Computed values

| Formula | Case | Functional | Shortest Sc-Cu distance from the solute [Å] | Sc solute charge from Bader analysis [e] | Voronoi atomic volume of segregated Sc [Å3] |
|---|---|---|---|---|---|
| fcc Cu Σ17(410)[001] STGB with a solute Sc atom | most stable site, one solute atom per 0.79 nm² | r²SCAN | 2.71 | 1.63 | 15.7 |